Simulation summary

- Ge1 Hf2 O8 Ti1 [Cmmm, No. 65]: N12 calculated Eg (direct) 1.707 eV
- Ta-V compound TaV5 [C2/m, No. 12]: PET-OMat-S (machine-learned potential) highest phonon frequency at q = 0 for the cell used in the calculation 249.6 cm^-1
- Bi1 K2 S3 Se1 Y1 [Pm, No. 6]: DFT-r2SCAN average of the 6 shortest interatomic distances from the K site 3.225 Å
- TiTaW2 [Pmmm]: EAM (force field) (remark: without LO-TO splitting) highest phonon wavenumber at q = 0 (without LO–TO splitting) 282 cm^-1
- As1 Ga6 N1 P4 [P3m1, No. 156]: PET-OMAD-S (machine-learned potential) lowest zone-center optical phonon frequency (negative if imaginary) 43.32 cm^-1
- TiTaZn2 [P4/mmm]: DFT-r2SCAN N(E) within ~0.2 eV of EF 0.425 states/eV per atom, average Fermi velocity 5.841 10⁵ m/s, spin polarization near EF 8.34 %, maximum local spin moment 0.841 μB
- MgZn4S5 [R3m]: DFT-PBEsol total (electronic + ionic) dielectric constant 8.6
- hafnium palladium germanide (HfPdGe) [P63mc, No. 186]: MS2 formation energy per atom -0.81 eV/atom
- As2 Cd1 P2 Sn2 Zn1 [C2, No. 5]: DFT-PBEsol volume per atom 25.0 A^3/atom
- Th3S3H3IBr2 [Cm]: SevenNet-0+D3(BJ) (machine-learned potential) (remark: doubtful: it relaxed to a cell whose proportions differ from the given one's by over 8%) formation energy per atom -1.63 eV/atom
- Mo-Ru-Ni compound Mo2Ru3Ni [P-6m2, No. 187]: DFT-r2SCAN volume per atom 13.8 A^3/atom
- calcium zinc germanide (CaZnGe) [P63/mmc, No. 194]: PET-OMAD-S (machine-learned potential) volume per atom 20.9 A^3/atom